First-principles data

clean RuAl(110) slab, surface Ru atom (bonded to 6 Al and 4 Ru, and to N of the adsorbate; 0.2 Å above the adsorbate-free surface's top heavy atom) beside intact adsorbed SiMe3(NMe2), surface coverage 1.00 nm⁻² | RPBE ΔSCF on r²SCAN+rVV10 geometries (remark: its lab check passed, but had no case like this) | ΔBE(Ru 3d5/2) vs. the substrate peak: 0.13 eV